Calculated properties

diamond cubic Si, Ge-N pair (Ge_Si–N_Si), charge 0, spin 1/2, about C3v symmetry, nucleus: Si with 4 Si at 2.35 to 2.36 Å, 7.8 Å from the atom with the most spin, mean of 3 alike
functional: DD-PBE0 on HSE06 geometries
remark: sensitive to the k-mesh; rough, as it's sensitive to the k-mesh; the isotropic part lacks core polarization
isotropic hyperfine interaction with the ²⁹Si nucleus: -6.10 MHz
²⁹Si anisotropic HFCC A_aniso (A∥ = A_iso + 2A_aniso): -0.26 MHz

4H-SiC in P63mc, Mg on Si's site next to interstitial H, 4H polytype, charge 0, spin 1/2, on the quasi-cubic site of Si, about C1 symmetry, nucleus: Si with 4 C at 1.85 to 1.89 Å, 1.85 Å from the atom with the most spin, the higher in isotropic coupling's size of 2 such
functional: PBEsol on HSE06 geometries
remark: the isotropic part lacks core polarization
isotropic hyperfine interaction with the ²⁹Si nucleus: 16.5 MHz
²⁹Si anisotropic HFCC A_aniso (A∥ = A_iso + 2A_aniso): -1.40 MHz

β-Si3N4, nitrogen–silicon divacancy (Va_N–Va_Si), charge 0, spin 1/2, on the N site with 3 Si at a mean 1.73 Å, about Cs symmetry, nucleus: Si with 4 N at 1.71 to 1.75 Å, 1.71 Å from the atom with the most spin, mean of 2 alike
functional: r2SCAN on HSE06 geometries
remark: the isotropic part lacks core polarization
isotropic hyperfine interaction with the ²⁹Si nucleus: 27.9 MHz
²⁹Si anisotropic HFCC A_aniso (A∥ = A_iso + 2A_aniso): -1.36 MHz

alpha-quartz SiO2 in P3221, Mg on Si's site next to interstitial F, charge -2, spin 1/2, about C1 symmetry, nucleus: Si with 4 O at 1.64 to 1.69 Å and 1 F at 1.77 Å, 1.67 Å from the atom with the most spin
functional: DD-PBE0 on HSE06 geometries
remark: the isotropic part lacks core polarization
isotropic hyperfine interaction with the ²⁹Si nucleus: 38.1 MHz
²⁹Si anisotropic HFCC A_aniso (A∥ = A_iso + 2A_aniso): -0.92 MHz